We ran r2SCAN shifted to the HSE06 gap on Rb2PdRh2S4 in Fmmm and found that its computed absorption onset relative to the band gap is 0.06 eV, its direct absorption onset at α = 10 μm⁻¹ is 1.36 eV, its absorption coefficient at 589 nm from direct transitions is 1.6 per μm and its photovoltaic efficiency limit of a 0.5 μm film from direct optical transitions is 30.4 %.
When CsTlPb2Cl6 in Amm2 is calculated with r2SCAN shifted to the HSE06 gap + SOC, the computed absorption onset relative to the band gap is 0.09 eV, the direct absorption onset at α = 10 μm⁻¹ is 3.45 eV, the absorption coefficient at 589 nm from direct transitions is 0.00 per μm and the photovoltaic efficiency limit of a 0.5 μm film from direct optical transitions is 15.7 %.
When Tl2VSe2F in P21/m is calculated with r2SCAN shifted to the HSE06 gap, the computed absorption onset relative to the band gap is 0.11 eV, the direct absorption onset at α = 10 μm⁻¹ is 1.62 eV, the absorption coefficient at 589 nm from direct transitions is 33 per μm and the photovoltaic efficiency limit of a 0.5 μm film from direct optical transitions is 29.9 %.
When Ca2TiMoO6 in P21/c is calculated with r2SCAN+U shifted to the HSE06 gap, the computed absorption onset relative to the band gap is 0.44 eV, the direct absorption onset at α = 10 μm⁻¹ is 1.68 eV, the absorption coefficient at 589 nm from direct transitions is 0.58 per μm and the photovoltaic efficiency limit of a 0.5 μm film from direct optical transitions is 19.0 %.
When NaAg2SeCl8 in P2/m is calculated with r2SCAN+rVV10 shifted to the HSE06 gap, the computed absorption onset relative to the band gap is 0.04 eV, the direct absorption onset at α = 10 μm⁻¹ is 0.53 eV, the absorption coefficient at 589 nm from direct transitions is 17 per μm and the photovoltaic efficiency limit of a 0.5 μm film from direct optical transitions is 11.5 %.
When TlMoCl6 in R-3m is calculated with r2SCAN+U+rVV10 shifted to the HSE06 gap, the computed absorption onset relative to the band gap is 0.13 eV, the direct absorption onset at α = 10 μm⁻¹ is 2.00 eV, the absorption coefficient at 589 nm from direct transitions is 18 per μm and the photovoltaic efficiency limit of a 0.5 μm film from direct optical transitions is 27.7 %.
We ran r2SCAN+U+rVV10 shifted to the HSE06 gap on Fe7Sb10O18Cl8 in P-1 and found that its computed absorption onset relative to the band gap is 0.93 eV, its direct absorption onset at α = 10 μm⁻¹ is 4.30 eV, its absorption coefficient at 589 nm from direct transitions is 0.00 per μm and its photovoltaic efficiency limit of a 0.5 μm film from direct optical transitions is 4.0 %.
We ran r2SCAN shifted to the HSE06 gap + SOC on Li5NpN4 in Immm and found that its computed absorption onset relative to the band gap is 0.10 eV, its direct absorption onset at α = 10 μm⁻¹ is 2.06 eV, its absorption coefficient at 589 nm from direct transitions is 13 per μm and its photovoltaic efficiency limit of a 0.5 μm film from direct optical transitions is 25.1 %.